crystal; space group; theory; reflectance (450 nm) [%]; reflectance (550 nm) [%]; reflectance (633 nm) [%]; reflectance (650 nm) [%]
RhPdBi2; P-3m1; r²SCAN; 54; 61; 66; 66
LaMg4Pd; Pmma; r²SCAN; 63; 65; 68; 68
Pd2ZrAl; P4/mmm; r²SCAN; 34; 55; 62; 63
YPd7Sn2; I4/mmm; r²SCAN; 53; 57; 58; 57